With r2SCAN+rVV10, we obtain for SnS-structured monolayer SnTe (at +4% biaxial strain, uniform polarization reversal at fixed lattice, s is the path length over all atoms) (remark: not checked against measurements) a metal polar displacement (armchair, s = 0.11 Å) of 0.35 Å, a metal polar displacement (armchair, s = 0.24 Å) of 0.27 Å, a metal polar displacement (armchair, s = 0.39 Å) of 0.16 Å, a metal polar displacement (armchair, s = 0.47 Å) of 0.09 Å and a metal polar displacement (armchair, s = 0.58 Å) of 0.00 Å.

With r2SCAN with semicore states, we obtain for an O atom (bonded to 3 In and 1 Zn at 2.00 to 2.41 Å) in amorphous In-Ga-Zn-O (In:Ga:Zn = 4:1:1) (pristine, quenched model 3) (remark: such values missed their lab check; a learned potential made the glass) a ¹⁷O quadrupole coupling C_Q (eQV_zz/h) of -0.91 MHz.

Calculations on the etch step *TiCl3 + HCl(g) → *TiCl3-Cl + H (on 1 O) (HCl splitting its H-Cl bond; once the site has reacted with 3 HCl) on bare TiO2 anatase (101) (cell area 1.16 nm²) with ωB97M-V//r2SCAN+rVV10 (remark: not checked against measurements) yield an adsorption energy of the reactant in the initial state, negative when bound of -0.66 eV.

Calculations on an oxygen divacancy (VO–VO) in beta-gallium oxide (at O sites with 3 Ga neighbors (average 1.91 Å) and 3 Ga neighbors (average 1.87 Å), spin moment 0 μB in the +2 charge state and 1 μB in the +1 charge state) with r2SCAN meta-GGA (remark: one charge is never the lowest (negative U); the host also self-traps holes; such barriers missed their lab check, and real ones can be far lower) yield a classical barrier for hole capture at charge state +1 (configuration-coordinate diagram) of 0.43 eV.

With rev-vdW-DF2, we obtain for Ru(tmm)(CO)3 adsorbed on Ru(0001) precovered with 1.9 tmm per nm² (1.59 nm² cell, tmm: trimethylenemethane) (remark: this method missed its lab check on clean surfaces; an adsorbed state may be short-lived) a change in adsorption energy relative to the clean surface (positive = weaker binding) of 0.20 eV.

With HSE06 ΔSCF on r2SCAN geometries, we obtain for gold substituting for hafnium (AuHf) in monoclinic hafnium oxide (space group #14) (charge -1, atom: O with 3 Hf at 2.04 to 2.16 Å, 3.0 Å from the defect) (remark: such values missed their lab check) a ΔE_B(O 1s) relative to the same site in the perfect lattice of -1.06 eV and a ΔE_B(O 1s) relative to the perfect-crystal O site average of -0.80 eV.

With r2SCAN meta-GGA, we obtain for Hf on Zr's site next to interstitial H in monoclinic ZrO2 (space group P21/c) (charge -1, C1 symmetry, local vibrational mode: the 2nd highest of 3) a proportion of the vibrational mode's kinetic energy localised on the hydrogen of the defect of 0.97.

Calculations on the solute Ni on the (111) surface of Rh (space group Fm-3m) (unreconstructed, with the B step (close-packed, with a triangular microfacet), on the vicinal (332) surface with terraces 12.3 Å wide, one Ni per 8.0 Å of step, with Ni in place of a step-edge Rh atom) with LDA on rescaled PBEsol geometries yield a local magnetic moment on Ni of 0.0 Bohr magnetons.

Calculations on the decomposition of SiH3Cl* into SiH3* and Cl* over the Mo/Si-terminated (110) facet of MoSi2 in its tetragonal phase with optB88-vdW//rev-vdW-DF2 (remark: not checked against measurements) yield a surface reaction energy ΔE, each adsorbate in its own cell of -0.15 eV.

With r2SCAN+rVV10, we obtain for a zero-bias junction of FE ZrO2(001) (Pca2_1) with V-terminated VN(111) on both sides (thickness 8 cation planes, NaCl-type VN strained to the film, abrupt single-domain model, cubic fluorite as the polarization reference, plane index starting at the interface that P points away from) (remark: not checked against measurements; the electrode is strained by up to 5.0%) an out-of-plane polar cation–anion displacement in cation layer 2 of 0.29 Å, an out-of-plane polar cation–anion displacement in cation layer 3 of 0.30 Å, an out-of-plane polar cation–anion displacement in cation layer 4 of 0.31 Å, an out-of-plane polar cation–anion displacement in cation layer 5 of 0.31 Å, an out-of-plane polar cation–anion displacement in cation layer 6 of 0.31 Å and an out-of-plane polar cation–anion displacement in cation layer 7 of 0.31 Å.

With transition-state theory on RPBE with PBEsol's prefactor, we obtain for a single Ir adatom at an A step (with a square microfacet), with Co in every second site of its edge, of Ir(111) (remark: the same calculation in r2SCAN+rVV10 missed its lab check on barriers; the adatom is metastable, as it's lower once it enters or rearranges the surface; the added element's arrangement is assumed) a rate constant k(25 °C) per path for terrace hops of 420000 s⁻¹, a rate constant k(100 °C) per path for terrace hops of 9.8e+06 s⁻¹, a rate constant k(250 °C) per path for terrace hops of 3.6e+08 s⁻¹ and a rate constant k(400 °C) per path for terrace hops of 2.6e+09 s⁻¹.

With ωB97X-D3(BJ), we obtain for gaseous V(O)Me (name: methyloxovanadium) a vanadium–oxygen distance of 1.572 Å, a vanadium–carbon distance of 2.102 Å and a bond angle ∠(C–V–O) of 123 °.

With r2SCAN-D4//PBE0-D3(BJ), we obtain for the gas-phase reaction Al(iPr-amd)I2 → AlHI2 + CH3CH(CH3)NC(CH3)NC(CH3)CH3 (iPr-amd: N,N'-diisopropylacetamidinate) (remark: not checked against measurements) a 298 K enthalpy of reaction of 312.4 kJ/mol.

With HSE06 on r2SCAN+rVV10 geometries, we obtain for sodium substituting for lead at the 180-degree domain wall on (100) in tetragonal PbTiO3 (a, b lattice-matched to SrTiO3, defect charge -1 e, position (0, 0, 0) in fractions of the non-polar parent unit cell, 1 defect/65 Å² of domain wall) (remark: not checked against measurements; uncorrected for its images' field, which can attract the wall) an E_b to the domain wall (positive if attractive) of 0.126 eV and a magnitude of the defect energy difference between the two domains of 0.000 eV.

With r2SCAN+rVV10, we obtain for a 4-layer stack of BN in Ab Ca Ab Bc stacking (stacking sequence read from the bottom up, capital letters denote anions) a cell parameter a (kept at the isolated-layer value) of 2.498 Å, an electrostatic potential difference (vacuum above minus vacuum below) of 123.3 mV and a vertical 2D polarization (up is positive) of 1.092 pC/m.

With r2SCAN meta-GGA, we obtain for one impact of a neutral 25 eV Ar atom on clean Si(100)-p(2×2) (buckled dimers) + 10.2 Cl/nm² (incident along the normal, aimed at a point 0.1 Å from the highest atom, which is Cl, on a line that passes 0.10 Å from Cl 1.0 Å above the top and 1.68 Å from Si at the top, slab at 0 K, at the moment of the greatest force on the projectile) (remark: not checked against measurements; one trajectory, not a mean) a potential energy V (zero for the slab at rest with the projectile far away) of 12.60 eV.